Simulation summary

DFT (PBEsol) gives Y2In2AlN5 [R-3m, No. 166] a mean electron effective mass of 0.38 m_e.

r2SCAN meta-GGA predicts that Mg5NiO6 [C2/m, No. 12] (remark: doubtful) has a mean electron effective mass of 4.66 m_e.

HSE06 hybrid DFT predicts that ScSbCo2O6 [R3] (remark: not the ground state) has a mean electron effective mass of 0.62 m_e.

r²SCAN+D3(BJ) predicts that Ba3SrO8 [Immm] has a mean electron effective mass of 0.60 m_e.

DFT (PBEsol) gives La3Se2SF3 [R32, No. 155] a mean electron effective mass of 0.35 m_e.

r2SCAN meta-GGA predicts that Mg2CdZnTe4 [I-4] has a mean electron effective mass of 0.16 m_e.

r2SCAN meta-GGA gives InGa4As5 [I-4m2, No. 119] a mean electron effective mass of 0.04 m_e.

DFT (PBEsol) gives SrCaTi2SnO8 [Cm, No. 8] (remark: doubtful) a mean electron effective mass of 2.18 m_e.

DFT (PBEsol) predicts that KSbTe2 [C2/c, No. 15] has a mean electron effective mass of 0.34 m_e.

DFT (PBEsol) gives HgGaAlTe2Se2 [C2, No. 5] (remark: doubtful) a mean electron effective mass of 0.13 m_e.

r2SCAN meta-GGA gives Cd2Mg3STe4 [R3m, No. 160] a mean electron effective mass of 0.24 m_e.

TM predicts that PbCd2SSe2 [P-3m1, No. 164] has a mean electron effective mass of 0.22 m_e.

r2SCAN meta-GGA predicts that Zn3STe2 [Cc] has a mean electron effective mass of 0.14 m_e.

BLYP gives Rb2PbZnF6 [Fm-3m, No. 225] a mean electron effective mass of 0.67 m_e.

DFT-LDA predicts that GaAl2BAs4 [Amm2] has a mean electron effective mass of 0.21 m_e.

PBEsol+U predicts that LiZrNO [Pmmn, No. 59] has a mean electron effective mass of 0.67 m_e.